First-principles data

Pt3BiSbSe2 (space group C2/m) by r²SCAN → occupation n_5d per Pt atom 8.9, occupied Pt 5d band center relative to the Fermi level -3.64 eV, occupation n_6s per Bi atom 1.9, occupied Bi 6s band center relative to the Fermi level -11.23 eV, occupation n_6p per Bi atom 2.9, occupied Bi 6p band center relative to the Fermi level -3.70 eV
Cu3Ge (space group Imm2, orthorhombic) by r²SCAN → occupation n_3d per Cu atom 9.8, occupied Cu 3d band center relative to the Fermi level -3.39 eV, occupation n_4s per Ge atom 1.5, occupied Ge 4s band center relative to the Fermi level -9.15 eV, occupation n_4p per Ge atom 3.2, occupied Ge 4p band center relative to the Fermi level -4.66 eV
La2PdAu3Zn4 (space group P-4m2) by r²SCAN → occupation n_5d per Au atom 9.7, occupied Au 5d band center relative to the Fermi level -5.01 eV, occupation n_3d per Zn atom 10, occupied Zn 3d band center relative to the Fermi level -7.45 eV
BaHg4 (space group I4/mmm, tetragonal) by r²SCAN → occupation n_5p per Ba atom 6.0, occupied Ba 5p band center relative to the Fermi level -14.31 eV, occupation n_5d per Hg atom 10, occupied Hg 5d band center relative to the Fermi level -7.42 eV
Ba2NbVO6 (space group I4/mmm, tetragonal) by r2SCAN+U → occupation n_2p per O atom 5.1, DOS-weighted average of E − E_VBM over occupied O 2p states -3.48 eV
Sc6NiSe2 (space group P-62m, hexagonal) by r²SCAN → occupation n_3d per Sc atom 2.0, occupied Sc 3d band center relative to the Fermi level -1.50 eV, occupation n_3d per Ni atom 8.8, occupied Ni 3d band center relative to the Fermi level -2.44 eV, occupation n_4p per Se atom 4.7, occupied Se 4p band center relative to the Fermi level -5.11 eV
Ag5BiS6 (space group C2/m, monoclinic) by r²SCAN → occupation n_4d per Ag atom 9.6, occupied Ag 4d band center relative to the Fermi level -4.07 eV, occupation n_6s per Bi atom 1.9, occupied Bi 6s band center relative to the Fermi level -10.53 eV, occupation n_6p per Bi atom 2.2, occupation n_3p per S atom 4.7
WMoTeSe2S (space group P3m1) by r2SCAN+rVV10 → occupation n_5d per W atom 5.1, occupied W 5d band center relative to the Fermi level -2.98 eV, occupation n_4d per Mo atom 5.1, occupied Mo 4d band center relative to the Fermi level -3.62 eV, occupation n_5s per Te atom 1.8, occupied Te 5s band center relative to the Fermi level -11.45 eV
Fr2AgAlF6 (space group Fm-3m) by r²SCAN → occupation n_4d per Ag atom 10, DOS-weighted average of E − E_VBM over occupied Ag 4d states -0.52 eV, occupation n_3p per Al atom 0.5, DOS-weighted average of E − E_VBM over occupied Al 3p states -4.14 eV, occupation n_2p per F atom 5.7, DOS-weighted average of E − E_VBM over occupied F 2p states -2.45 eV
BaV2SbO8 (space group P-3, trigonal) by r2SCAN+U → occupation n_5p per Sb atom 1.0, occupied Sb 5p band center relative to the Fermi level -8.00 eV, occupation n_2p per O atom 4.9, occupied O 2p band center relative to the Fermi level -5.36 eV
Zr4Mo2In3C3 (space group C2/c, monoclinic) by r²SCAN → occupation n_4d per Zr atom 3.0, occupied Zr 4d band center relative to the Fermi level -2.92 eV, occupation n_4d per Mo atom 5.1, occupied Mo 4d band center relative to the Fermi level -2.98 eV, occupation n_5s per In atom 1.1, occupied In 5s band center relative to the Fermi level -5.84 eV
Ca2Ge2Sb (space group P4/mbm, tetragonal) by r2SCAN+rVV10 → occupation n_5p per Sb atom 3.6, occupied Sb 5p band center relative to the Fermi level -3.06 eV